First-principles data

crystal & space group & functional & result \\
\hline
tetragonal Ag2NaBr3 & I4/mmm & r2SCAN+rVV10 & electron effective mass in the ab plane 0.25 m_e; c-axis electron effective mass 0.27 m_e \\
Cs2U(BO3)2 & R-3m & r2SCAN+U & electron effective mass in the ab plane 2.1 m_e; c-axis electron effective mass 5.6 m_e \\
monoclinic Nb2CaO6 & C2/m & DFT-r2SCAN & electron effective mass along b 0.63 m_e; electron effective mass m* along a direction tilted 3° from the reciprocal axis a* 1.9 m_e; electron effective mass at 3° from the c axis 6.4 m_e \\
C20H15BrN2OS & P-1 & r2SCAN+rVV10 & effective mass of electrons at an angle of 16° to [1−11] 5.5 m_e; effective mass of electrons at an angle of 26° to [1−1−1] 28 m_e \\
Na2InO2F & Pmmn & DFT-r2SCAN & electron m* (∥ a) 0.33 m_e; electron effective mass along b 0.42 m_e; c-axis electron effective mass 0.81 m_e \\
Rb2Np2SnSe6 & C2/m & r2SCAN+rVV10 & electron effective mass along b 39 m_e \\
triclinic C12H12Br2Cl2CuN2 & P-1 & r2SCAN+rVV10 & electron effective mass at 2° from the c axis 44 m_e \\
Ca11AlSb9 & Iba2 & r2SCAN+rVV10 & electron effective mass along b 0.64 m_e; c-axis electron effective mass 1.5 m_e; electron m* (∥ a) 10 m_e \\
monoclinic Mo3K2O10 & C2/c & DFT-r2SCAN & electron effective mass at 2° from the c axis 6.7 m_e; electron effective mass along b 11 m_e \\
tetragonal Bi2PtRuZr2 & I-42d & DFT-r2SCAN & electron effective mass in the ab plane 0.28 m_e; c-axis electron effective mass 0.26 m_e \\
tetragonal MnTlBrCl2 & P4/mmm & r2SCAN+U+rVV10 & electron effective mass in the ab plane 0.33 m_e; c-axis electron effective mass 0.60 m_e \\
LiBaInSb2 & I-4m2 & r2SCAN+rVV10 & electron effective mass in the ab plane 0.35 m_e; c-axis electron effective mass 0.17 m_e \\